| crystal | functional | Hirshfeld (stockholder) charge of germanium in the product [e] | Hirshfeld (stockholder) charge of silicon in the product [e] |
|---|---|---|---|
| insertion reaction GeCl4 + SiHCl → GeCl3SiHCl2 in the gas phase | ωB97X-D3(BJ) | 0.31 | 0.28 |